Calculated properties

At the r2SCAN+rVV10//rev-vdW-DF2 level, the reaction Rh(Me-amd)(CO)2* → Rh(CH3NC(CH3)NCH2)(CO)2* + H* on Rh(111) precovered with 23.5 B per nm² (1.57 nm² cell, Me-amd: N,N'-dimethylacetamidinate) (remark: the same calculation in rev-vdW-DF2 missed its lab check on clean surfaces' barriers; the surface itself rearranges; an adsorbed state may be short-lived; the layer has a lower arrangement that the search missed; the search may have missed a lower arrangement of the layer; the slab's lower magnetic state isn't used) shows an activation barrier from the adsorbed reactant of 0.42 eV.

At the rev-vdW-DF2 level, the elementary step Mo(cyclo[CCHCHCHCH])(CO)2(NO)(ads) → Mo(CO)2(NO)(ads) + cyclo[CCHCHCHCH](ads) on the Mo(321) surface (remark: this method missed its lab check; an adsorbate's ring lies on the surface, and has nearly left its metal) shows an activation barrier from the adsorbed reactant of 1.28 eV.

According to optB88-vdW//rev-vdW-DF2, the reaction Ru(chd)(CO)3* → Ru(chd)(CO)2* + CO* on Ru(10-15) precovered with 5.9 CO per nm² (1.69 nm² cell, chd: 1,3-cyclohexadiene) (remark: the same calculation in rev-vdW-DF2 missed its lab check on clean surfaces' barriers) has an activation barrier from the adsorbed reactant of 0.15 eV.

According to optB88-vdW//rev-vdW-DF2, the reaction NH3* → NH2* + H* on Ir(111) precovered with 7.8 Cl per nm² (1.03 nm² cell) (remark: the same calculation in rev-vdW-DF2 missed its lab check on clean surfaces' barriers; the layer rearranges into a higher form than its reference, and a lower one may exist; the search may have missed a lower arrangement of the layer) has an activation barrier from the adsorbed reactant of 2.03 eV, a reverse activation barrier from the separately adsorbed products of 0.58 eV, an energy of the transition state relative to the gas-phase reactant of 0.43 eV and an energy of the transition state less that on the clean surface, both relative to the gas of 0.37 eV.